Simulation summary

CsAuNpTe3 (space group Cmcm) by r2SCAN+rVV10 -> enthalpy of formation -1.02 eV/atom